CaCu$_{2}$O$_{2}$ (I4$_{1}$/amd), +1% biaxial strain in the (001) plane by PET-OMat-S+D3(BJ) (machine-learned potential) => mean atomic volume 13 Å³ per atom
Zn2GeHfO6 (R3), +0.8% biaxial strain in the (0001) plane by PET-OMat-S+D3(BJ) (machine-learned potential) => mean atomic volume 11 Å³ per atom